Computed values

- CoS2O6F2 (P-3): DFT-r2SCAN maximum spin magnetic moment on a single atom 2.687 μ_B
- Ca₂VMnO₇ (Cm, #8): OFR2 maximum spin magnetic moment on a single atom 1.513 μ_B
- PdNiF₆ (R-3, #148), (10-10) facet, 5.7-Å-thick slab: DFT-r2SCAN maximum spin magnetic moment on a single atom 1.794 μ_B
- NaLa₂TaO₆ (R3, #146), neutral La-site vacancy (site 1 of 2), supercell of 30 atoms: r2SCAN+SOC (remark: doubtful: the cell, or its vacuum, may be too small for this result) maximum spin magnetic moment on a single atom 0.868 μ_B
- delafossite ScCuO₂ (R-3m, #166), Ta substituting for Cu, 1 of 7 replaced: DFT-r2SCAN (remark: doubtful) maximum spin magnetic moment on a single atom 0.546 μ_B
- VSn₂PtS₈ (Cm, #8): HSE06+D3(BJ) maximum spin magnetic moment on a single atom 1.117 μ_B
- NaBiHf₂O₆ (C2/m, #12), vanadium substituting for Hf, 1 of 6 replaced: DFT-r2SCAN (remark: doubtful: differences from other cells or methods may come from unequal k-meshes, smearings or other settings) maximum spin magnetic moment on a single atom 0.768 μ_B
- Ga₄Al₂PSb₅ (P3m1, #156), Ge substituting for Ga (site 4 of 4), 1 of 12 replaced: DFT-PBEsol (remark: doubtful) maximum spin magnetic moment on a single atom 0.039 μ_B
- CaIr₂O₆ (P-31m, #162), (10-11) facet, 6.6-Å-thick slab: MVS maximum spin magnetic moment on a single atom 1.122 μ_B
- CdZn5O6 (C222), N substituting for O (next to 1 Cd and 3 Zn), 1 in 12: DFT (LDA) (remark: doubtful: differences from other cells or methods may come from unequal k-meshes, smearings or other settings) maximum spin magnetic moment on a single atom 0.558 μ_B
- ordered Ba₀.₂₅Sr₀.₇₅O (Pm-3m, #221), As substituting for O (next to 6 Sr), 1 of 16 replaced: AM05 (remark: doubtful: differences from other cells or methods may come from unequal k-meshes, smearings or other settings) maximum spin magnetic moment on a single atom 0.300 μ_B
- AuBiO2 (C2/m), neutral Bi-on-Au antisite (site 2 of 2), 32-atom cell: DFT-r2SCAN (remark: doubtful: differences from other cells or methods may come from unequal k-meshes, smearings or other settings) maximum spin magnetic moment on a single atom 0.356 μ_B
- Fe₂P₂O₇ (P2₁/c, #14), (010) facet, 14.7-Å-thick slab: r2SCAN+rVV10 maximum spin magnetic moment on a single atom 3.554 μ_B
- MnSn2O2Cl2 (C2/m), sheet, 1 layer: DFT-r2SCAN (remark: not the ground state) maximum spin magnetic moment on a single atom 4.300 μ_B
- RuTlF₆ (R-3m, #166), (11-20) facet, 11.6-Å-thick slab: DFT-HSE06 maximum spin magnetic moment on a single atom 1.891 μ_B
- Cd₂₆FeS₂₇ (Fm-3m, #225): optPBE-vdW (remark: doubtful: the moment doesn't fit the electron count, so bands are partly filled on this k-mesh) maximum spin magnetic moment on a single atom 3.577 μ_B
- Pb₂RuBiO₆, thin (001)-oriented layer, roughly 8 angstroms thick, using the ordered phase's crystallographic axes, outermost lead atoms replaced by strontium: DFT-PBEsol maximum spin magnetic moment on a single atom 1.433 μ_B
- β1-K₂UF₆, (10-10) facet, 5.7-Å-thick slab: HISS maximum spin magnetic moment on a single atom 1.701 μ_B
- TiVO4 (Pmma), (100) surface, 7.6 Å film: DFT-r2SCAN (remark: doubtful: the result may have an error that comes from the set-up or the analysis) maximum spin magnetic moment on a single atom 1.234 μ_B
- RbCeSe2 (R-3m), (11-20) surface, 4.3 Å film: DFT-HSE06 maximum spin magnetic moment on a single atom 0.987 μ_B
- Fr₃FeF₆ (Fm-3m, #225): N12 maximum spin magnetic moment on a single atom 4.065 μ_B
- Cs2NaTiBr6, (110) film, about 8 Å thick, with I for the outermost Br: DFT-HSE06 maximum spin magnetic moment on a single atom 0.907 μ_B
- AgCu2BiF8 (I422): r2SCAN+rVV10 maximum spin magnetic moment on a single atom 0.762 μ_B
- Ruddlesden-Popper Ba2ZrO4 (I4/mmm), C substituting for O (next to 2 Zr), 1 in 20: DFT-r2SCAN (remark: doubtful: two programs disagree under PBEsol) maximum spin magnetic moment on a single atom 1.163 μ_B